First-principles data

r²SCAN+rVV10 predicts that the (211) surface of TlGeTe₂ (I4/mcm, tetragonal) has a surface energy of 0.32 J/m2.